Computed values

[r2SCAN meta-GGA] silver dithionate (AgSO3) (space group P2_1/c): position of the strongest infrared absorption band = 1212 cm⁻¹, absolute infrared intensity of the most intense band = 538 km/mol, total integrated IR intensity = 2190 km/mol, maximum polar-mode LO frequency ω_LO = 1270 cm⁻¹
[r2SCAN+rVV10 and r2SCAN] BaLa2S4 (space group Pnma): position of the strongest infrared absorption band = 188 cm⁻¹, absolute infrared intensity of the most intense band = 789 km/mol, total integrated IR intensity = 3461 km/mol, maximum polar-mode LO frequency ω_LO = 311 cm⁻¹
[r2SCAN meta-GGA] Ruddlesden–Popper antiperovskite Li7O2Br3: position of the strongest infrared absorption band = 370 cm⁻¹, absolute infrared intensity of the most intense band = 2230 km/mol, total integrated IR intensity = 5671 km/mol, maximum polar-mode LO frequency ω_LO = 615 cm⁻¹
[r2SCAN meta-GGA] Ba3SrNb2O9 (space group P6_3/m): position of the strongest infrared absorption band = 640 cm⁻¹, absolute infrared intensity of the most intense band = 4950 km/mol, total integrated IR intensity = 13265 km/mol, maximum polar-mode LO frequency ω_LO = 786 cm⁻¹
[r2SCAN+rVV10 and r2SCAN] layered monoclinic germanium disulfide: position of the strongest infrared absorption band = 356 cm⁻¹, absolute infrared intensity of the most intense band = 158 km/mol, total integrated IR intensity = 712 km/mol, maximum polar-mode LO frequency ω_LO = 455 cm⁻¹
[r2SCAN meta-GGA] Ca3InP3 (space group Pnma): position of the strongest infrared absorption band = 241 cm⁻¹, absolute infrared intensity of the most intense band = 1051 km/mol, total integrated IR intensity = 4097 km/mol, maximum polar-mode LO frequency ω_LO = 338 cm⁻¹
[r2SCAN+rVV10 and HSE06] Na3GdBr6 (space group P2_1/c): position of the strongest infrared absorption band = 147 cm⁻¹, absolute infrared intensity of the most intense band = 126 km/mol, total integrated IR intensity = 1153 km/mol, maximum polar-mode LO frequency ω_LO = 224 cm⁻¹
[r2SCAN+U and HSE06] Ba2Co(SeO3)2Cl2 (space group Pnnm): position of the strongest infrared absorption band = 670 cm⁻¹, absolute infrared intensity of the most intense band = 1353 km/mol, total integrated IR intensity = 5276 km/mol, maximum polar-mode LO frequency ω_LO = 844 cm⁻¹
[r2SCAN+rVV10 and r2SCAN] HfSnS3 (space group Pnma): position of the strongest infrared absorption band = 168 cm⁻¹, absolute infrared intensity of the most intense band = 1126 km/mol, total integrated IR intensity = 2557 km/mol, maximum polar-mode LO frequency ω_LO = 337 cm⁻¹
[r2SCAN+rVV10 and r2SCAN] BaAgInTe3 (space group P21/m): position of the strongest infrared absorption band = 129 cm⁻¹, absolute infrared intensity of the most intense band = 192 km/mol, total integrated IR intensity = 805 km/mol, maximum polar-mode LO frequency ω_LO = 187 cm⁻¹
[r2SCAN+rVV10 and r2SCAN] AsSF (space group P2_1/m): position of the strongest infrared absorption band = 521 cm⁻¹, absolute infrared intensity of the most intense band = 312 km/mol, total integrated IR intensity = 735 km/mol, maximum polar-mode LO frequency ω_LO = 596 cm⁻¹
[r2SCAN and PBEsol+U] YZr4O9 (space group P1): position of the strongest infrared absorption band = 383 cm⁻¹, absolute infrared intensity of the most intense band = 2141 km/mol, total integrated IR intensity = 16917 km/mol, maximum polar-mode LO frequency ω_LO = 677 cm⁻¹
[r2SCAN meta-GGA] tetragonal zirconia: position of the strongest infrared absorption band = 439 cm⁻¹, absolute infrared intensity of the most intense band = 1987 km/mol, total integrated IR intensity = 3833 km/mol, maximum polar-mode LO frequency ω_LO = 745 cm⁻¹; vs experiment: ZrO2 (fluorite, Fm-3m): zone-centre LO phonon = 680 cm⁻¹
[r2SCAN+U+rVV10 and HSE06] CrSO4·5H2O (space group P-1): position of the strongest infrared absorption band = 3352 cm⁻¹, absolute infrared intensity of the most intense band = 3078 km/mol, total integrated IR intensity = 22218 km/mol, maximum polar-mode LO frequency ω_LO = 3659 cm⁻¹
[r2SCAN meta-GGA] strontium pyrotantalate (Sr2Ta2O7) (space group C2/m): position of the strongest infrared absorption band = 726 cm⁻¹, absolute infrared intensity of the most intense band = 2236 km/mol, total integrated IR intensity = 9245 km/mol, maximum polar-mode LO frequency ω_LO = 918 cm⁻¹
[r2SCAN+rVV10 and r2SCAN] Na2AuSb (space group Cmcm): position of the strongest infrared absorption band = 146 cm⁻¹, absolute infrared intensity of the most intense band = 159 km/mol, total integrated IR intensity = 595 km/mol, maximum polar-mode LO frequency ω_LO = 211 cm⁻¹